Calculations on CoNiGeSi [P21] with revPBE yield a density of states within about 0.2 eV of the Fermi level of 0.475 states/eV per atom.
Calculations on Ti2NbTa2C5 [R3m] (at 3 GPa) with r2SCAN yield a density of states within about 0.2 eV of the Fermi level of 0.282 states/eV per atom.